{"formula": "a-Ga-Zn-O (cation ratio Ga:Zn = 5:1)", "case": "O atom (bonded to 3 Ga and 1 Zn at 1.85 to 2.19 Å), sample 8, generated by quenching, no defect introduced", "xc": "HSE06 on r2SCAN geometries", "remark": "such values missed their lab check; a learned potential made the glass; the sign means little, as η is near 1", "¹⁷O quadrupolar coupling constant C_Q [MHz]": 2.02}
{"formula": "Al(OH)2(H2O)-NH2 + H2O2 reaction in water (Al–N bond oxidation, cluster model of AlN)", "case": "3 extra explicit H2O, [etchant] = 1 M, multistep oxidation pathway", "xc": "ωB97M-V/C-PCM//B3LYP-D4", "remark": "this method missed its lab check; the change with temperature is unreliable; probably too high, as this functional overestimates saddles with a long O-O bond; the metal has fewer neighbors than in many solids, so may react far more easily than its film; the metal may hold too few waters; ωB97M-V's barriers on metals are below measured ones", "log10(k_Eyring/s⁻¹) per bond at 80 °C with 1 mol/L etchant": -9.1}
{"formula": "AlN", "case": "hydrogen interstitial defect complexed with carbon substituting for nitrogen, charge +1, Cs symmetry, atom: the defect's C, with 1 H and 4 Al as neighbours", "xc": "DFT-r2SCAN", "highest local vibrational mode (LVM) frequency with only this atom allowed to move [1/cm]": 998, "Einstein wavenumber along the intermediate principal axis (all other atoms fixed) [1/cm]": 491, "ν̃_E (softest axis, all other atoms fixed) [1/cm]": 480}
{"formula": "Rh(111) with its terrace covered by 4.0 Br per nm²", "case": "etch step *RhBr2 + *Br → RhBr3(g) (the Rh is an adatom, and takes Br from the terrace), periodic surface cell, 0.99 nm² in area", "xc": "rev-vdW-DF2//r2SCAN+rVV10", "remark": "not checked against measurements; its electronic state is in doubt; r2SCAN+rVV10's magnetism here may be an artefact", "E_rxn to the adsorbed product state [eV]": -0.06}
{"formula": "hydroxylated (101) face of α-cristobalite SiO2 with 4.9 OH nm⁻² present as single silanols", "case": "gain peak (mostly the O-H stretch of weakly hydrogen-bonded OH bonded to Si; the higher in wavenumber of 2 such) in the infrared difference spectrum (after less before, reacting groups only, field normal to the surface, 20 cm-1 line width) of the step Ta-O-H* + HfCl4 → Ta-O-HfCl3* + HCl (earlier: TaCl5 binds at O-H and loses Cl as HCl, then H2O replaces the grafted group's Cl with OH, releasing HCl (four times)), computational cell 1.6 nm² in area", "xc": "r2SCAN+rVV10", "remark": "such values missed their lab check in r2SCAN+rVV10; the product may have lower forms", "harmonic wavenumber [1/cm]": 3735}
{"formula": "O vacancy in the vicinity of the a-SiO2/a-La2O3 interface", "case": "2.4 Å into the amorphous La2O3 from interface 1, total charge 0, reaction: the O vacancy + H2 → 2 H on its cations", "xc": "HISS", "remark": "one path at one site in one model; the start was held apart, and is no minimum; a lower spin state wasn't relaxed; not checked against measurements", "EIS relative to neutral site + H2(g) [eV]": 0.22}
{"formula": "rhombohedral AlLaO3", "sg": "R-3c", "case": "aluminum vacancy defect, net magnetization 2 μB (q = +1), 1 μB (q = 0), metastable geometry for q = 0", "xc": "DD-r2SCAN", "remark": "the same atoms are lower as another defect; such values missed their lab check", "full width at half maximum of the emission band at 0 K for electron capture at charge +1 [eV]": 0.58}
{"formula": "TiSi2(111) surface reaction SiHCl3* → SiCl3* + H* (C54 structure, Si-terminated slab, 13.2 at./nm² of preadsorbed F)", "case": "slab area 1.36 × 10⁻¹⁴ cm² per cell", "xc": "harmonic transition-state theory on r2SCAN+rVV10//rev-vdW-DF2", "remark": "the same calculation in rev-vdW-DF2 missed its lab check on clean surfaces' barriers; the barrier may be too high, as the path starts above the reactants' lowest state; the surface itself rearranges; counts from the reactant's rearranged layer; the top may be too high, as its layer is in a higher form than the reactant's; the search may have missed a lower arrangement of the layer; may include a further rebuilding of the surface; the layer is metastable; may be too fast, as any rise to the separated fragments isn't counted", "log10 of the probability of reaction per impinging gas molecule at 300 °C, provided the layer does not block it": -20.5}
{"formula": "InGaZnO4", "sg": "P2/m", "case": "Ga on Zn's site next to Zn on Ga's site, with its cations ordered, net spin 1 μB at charge +1 and 0 μB at charge 0, in a metastable form at charge 0", "xc": "HISS", "remark": "the carrier changes its orbital on the way; such barriers missed their lab check, and real ones can be far lower", "classical electron capture barrier at charge +1 from the configuration coordinate diagram [eV]": 0.71, "activation barrier for capture of an electron at charge +1, Marcus model [eV]": 0.94, "Marcus barrier for hole capture in charge state 0 [eV]": 0.03}
{"formula": "a-In–Ga–Zn–O with cation ratio In:Ga:Zn = 1:2:1", "case": "O atom (bonded to 2 In and 2 Ga at 2.01 to 2.34 Å), sample 7, generated by quenching, no defect introduced", "xc": "HSE06 on r2SCAN geometries", "remark": "such values missed their lab check; a learned potential made the glass; the sign means little, as η is near 1", "¹⁷O quadrupolar coupling constant C_Q [MHz]": -1.83}
{"formula": "W deposition on W(110) by thermal ALD (first pulse W((CH3)3CN)2(N(CH3)2)2, second pulse CH3CH(CH3)OH)", "case": "doses: 10 Pa for 2 s then 100 Pa for 10 s, with 5 s purges", "xc": "a mean-field microkinetic model on r2SCAN+rVV10//rev-vdW-DF2 (worse than guessing on published processes)", "remark": "this model missed its lab check; the model has no sink for the precursor's carbon, so any that stays limits growth; no growth of W, with solid WC favoured; that may be false, as this functional puts deposition too far uphill", "net per-cycle W growth at 400 °C [atoms/nm²]": 0.00}
{"formula": "4H-SiC", "sg": "P63mc", "case": "interstitial C next to interstitial H, net spin 0 μB at charge +1 and 1 μB at charge 0", "xc": "DFT-HSE06", "remark": "such values missed their lab check", "full width at half maximum of the emission band at 0 K for electron capture at charge +1 [eV]": 0.48, "luminescence band width at 0 K for capture of a hole by the defect with charge 0 [eV]": 0.46}
{"formula": "aqueous cleavage of the Si-Si bond of SiF-Si at a corner of a ten-atom cage cut from silicon and capped with H, as on a (111) face (a cluster model of silicon) by acid hydrolysis with H3O⁺", "case": "3 additional explicit water molecules, 1 M etchant, associative mechanism", "xc": "r2SCAN-D4/SMD//B3LYP-D4", "remark": "this method missed its lab check; in ωB97M-V/SMD it lies below a neighboring minimum, so is no barrier from that side; probably too high, as the hydronium must stay beside the bond", "Gibbs free energy of TS3 (2 H transfers) relative to the separated reactants at 25 °C [kJ mol⁻¹]": 149.7}
{"formula": "fluorinated wurtzite ZnO(10-10), with 11.9 F per nm²", "case": "surface F atom (bonded to Zn; 2.4 Å below the adsorbate-free surface's top heavy atom) beside reacted SiCl4 (split into Cl3Si (on O) and Cl (on Zn)), coverage 0.75 per nm²", "xc": "r2SCAN on r2SCAN+rVV10 geometries", "remark": "the surface is metastable, as it has a lower form; other products may be lower", "Bader charge on F in the ground state [e]": -0.81, "q_Bader(F) with the core hole (hole charge included) [e]": -0.08}
{"formula": "Si(100)-(2×1), with one H on each dimer atom", "case": "reaction Si-H* + Cu(hfac)2 → Si-Cu(hfac)* + Hhfac (ligand exchange on a hydrogen-ended surface), 1.18 nm² cell", "xc": "r2SCAN+rVV10", "Cu–Si distance for the bond formed in the reaction, in the product [Å]": 2.20}
{"formula": "amorphous In-Ga-Zn oxide (In:Ga:Zn = 2:1:3)", "case": "O atom (bonded to 1 In and 2 Zn; 3.88 Å from the defect) at an O vacancy (charge 0; the missing O was bonded to 2 In and 1 Zn; nearest metals In at 2.0 Å, Zn at 2.3 Å, In at 2.6 Å, Zn at 2.6 Å and In at 3.0 Å)", "xc": "DFT-r2SCAN", "remark": "not checked against measurements; a learned potential made the glass; it may ionize in a larger cell; with the core hole its sign may differ", "O 1s binding energy shift without final-state effects, relative to the O average in the defect-free film [eV]": -0.49, "O 1s binding energy shift in the initial-state approximation, relative to the same atom without the defect [eV]": -0.05}
{"formula": "amorphous Ta60Al15C25 (a-Ta60Al15C25)", "case": "rapidly cooled from the liquid state", "xc": "LDA on PBEsol geometries", "remark": "a learned potential made the glass", "density of states at the Fermi energy N(EF) [states/(eV atom)]": 0.50}
{"formula": "AsGa", "case": "hydrogen interstitial defect complexed with an arsenic vacancy defect, net magnetization 0 μB (q = +2), 1 μB (q = +1), metastable geometry for q = +1", "xc": "DD-r2SCAN", "remark": "one charge is never the lowest (negative U)", "ΔQ in the one-dimensional configuration coordinate diagram (+2/+1) [amu^½ Å]": 5.44, "largest shift in atomic position between the relaxed +2 and +1 charge states [Å]": 0.58}
{"formula": "adatom of tungsten on the C11b-phase WSi2(110) surface terminated by both Si and W atoms", "case": "without surface reconstruction", "xc": "RPBE", "remark": "not checked against measurements; its lowest form is W on Si's site plus Si adatom; this ideal face wouldn't be stable in equilibrium; may not be converged with the cell's size", "effective formation energy with chemical potentials set by the stoichiometric bulk crystal at 300 °C [eV]": 1.56}
{"formula": "CH3CHCH2(ads) on Ir(100)", "xc": "r2SCAN+rVV10//rev-vdW-DF2", "remark": "the same calculation in rev-vdW-DF2 missed its lab check on binding energies", "adsorption Gibbs free energy ΔG_ads(T, p) at T = 200 °C and p = 10 Pa, harmonic approximation [eV]": -0.65, "adsorption Gibbs free energy ΔG_ads(T, p) at T = 300 °C and p = 10 Pa, harmonic approximation [eV]": -0.38, "adsorption Gibbs free energy ΔG_ads(T, p) at T = 400 °C and p = 10 Pa, harmonic approximation [eV]": -0.12}
{"formula": "Mg at the Σ11 (113)[1-10] symmetric tilt grain boundary in fcc Al", "case": "boundary loaded with 1.08 solute atoms per nm²", "xc": "DFT-r2SCAN", "remark": "this method missed its lab check", "segregation energy at the most stable site, relative to the most stable site in bulk Al (negative = bound) [eV]": -0.13}
{"formula": "Hf0.5Zr0.5O2 (polar orthorhombic, No. 29) doped with Zn and W on 6.25% and 6.25% of the cation sites respectively", "case": "zero stress, single Hf14Zr14Zn2W2O64 SQS cell, homogeneous polarization switching with polar and spacer layers interchanged", "xc": "DFT-PBEsol", "remark": "not checked against measurements", "ΔE between final and initial polarization states, E_final − E_initial, with dopants kept on their original sites [meV per formula unit]": 6.8, "half of the polarisation reversal 2P_s along the c-axis [μC cm⁻²]": 53.3}
{"formula": "Ru(0001), with a full layer of H in fcc hollows", "case": "N atom (in C16H41HfN4, which has no bond to the surface; bonded to 2 C and Hf; one of 3 alike) of reacted Hf(NEt2)4 (turned into C16H41HfN4 (with H from the slab, with no bond to the surface)), coverage 0.63 per nm²", "xc": "r2SCAN on r2SCAN+rVV10 geometries", "remark": "other products may be lower; the hole is probably overscreened in this small cell", "q_Bader(N) with the core hole (hole charge included) [e]": -1.19, "ΔN_Bader of the adsorbate (core-hole state minus ground state, overestimates charge transfer)": 0.39}
{"formula": "first transition state for wet H2F3⁻ cleavage of the Si-O bond in Si(CH3)2(OH)-OSiH3, a low-k organosilicate cluster model, in water", "case": "3 further explicit waters, etchant at 1 mol/L, associative path; at this point: Si-F forms", "xc": "B3LYP-D4/C-PCM", "silicon–oxygen separation along the bond to the leaving group [Å]": 1.732, "imaginary frequency magnitude [1/cm]": 139, "bond-forming Si–F distance [Å]": 2.252, "angle between the incoming and leaving groups at the reaction center [deg]": 170}
{"formula": "SiH3N(CH3)2(ads) → SiH2N(CH3)2(ads) + H(ads) on acac-precovered (2.6 nm⁻²) Co/Si-terminated CoSi(100)", "case": "1.56 nm² cell, acac: acetylacetonate", "xc": "harmonic transition-state theory on r2SCAN+rVV10//rev-vdW-DF2", "remark": "the same calculation in rev-vdW-DF2 missed its lab check on clean surfaces' barriers; it may split as it lands; the energy of spin polarization is rev-vdW-DF2's; the slab's lower magnetic state isn't used; may be too fast, as any rise to the separated fragments isn't counted", "log10(kf/s⁻¹) at 200 °C": 10.9, "log10(kf/s⁻¹) at 300 °C": 10.7, "log10(kf/s⁻¹) at 400 °C": 10.5}
{"formula": "Ni2Al3", "sg": "P-3m1", "case": "He migration by the interstitial mechanism", "xc": "DFT-r2SCAN", "remark": "not checked against measurements", "migration energy Em within the (001) plane excluding ZPE [eV]": 2.41, "ZPE-corrected diffusion barrier in the (001) plane [eV]": 2.36}
{"formula": "S3SeZn4", "sg": "P-43m", "case": "ruthenium substituting for zinc, chemically ordered alloy", "xc": "DFT-r2SCAN", "remark": "this charge state isn't settled", "shortest Ru–S bond length, q = 0 [Å]": 2.37, "displacement of Ru from the lattice site in charge state 0 [Å]": 0.10}
{"formula": "In-site-doped InAs (F-43m) with 5.6×10²⁰ Hg atoms per cm³ (3.12% of that sublattice)", "case": "neutral dopant in a periodic supercell, lattice parameters fixed at undoped r2SCAN+rVV10 values, -43m site symmetry", "xc": "DFT-r2SCAN", "remark": "not checked against measurements", "average first-shell distance around mercury [Å]": 2.630, "magnitude of the Hg off-centring from the lattice site [Å]": 0.00, "mean bond distance between the atom to be replaced and its first neighbours in the perfect host crystal [Å]": 2.634}
{"formula": "GeSe2 (amorphous)", "case": "reaction Ge-Se + H2O → Ge-OH + H-Se of one molecule with one Ge-Se bond, minimum from a search over such bonds", "xc": "rev-vdW-DF2 on r2SCAN+rVV10 geometries", "remark": "the same calculation in r2SCAN+rVV10 missed its lab check on reaction energies; a learned potential made the glass", "reaction energy relative to the gas-phase molecule and the pristine glass (negative = exothermic) [eV]": -0.16}
{"formula": "post-reaction complex of the gas-phase ligand exchange Cu(acac)2 + SiH2I2 → Cu(acac)I + SiH2IOC(CH3)(CHC(CH3)(O))", "case": "doublet; acac: acetylacetonate", "xc": "PBE0-D3(BJ)//ωB97X-D3(BJ)", "remark": "not checked against measurements", "H_rel (298 K, separated reactants as zero) [kJ mol⁻¹]": -75.4}
{"formula": "surface reaction SiCl2F_ads → SiCl2_ads + F_ads on CoSi2(110), Co/Si termination", "xc": "rev-vdW-DF2", "F–Si distance in the transition state, breaking bond [Å]": 2.36, "TS imaginary mode frequency with a frozen slab (absolute value) [1/cm]": 93, "net Bader charge on the adsorbate in the activated complex [e]": -0.59, "ZPE(TS) − ZPE(reactant state) [eV]": -0.02}
{"formula": "the aqueous cleavage of the Si-N bond of SiF3-N(SiH3)2 (a cluster model of silicon nitride) by acid hydrolysis with H3O⁺", "case": "2 further explicit waters, etchant at 1 mol/L, associative path", "xc": "r2SCAN-D4/SMD//B3LYP-D4", "remark": "this method missed its lab check; in ωB97M-V/SMD it lies below a neighboring minimum, so is no barrier from that side", "Gibbs free energy of TS3 (H transfer) relative to the separated reactants at 25 °C [kJ mol⁻¹]": 29.1}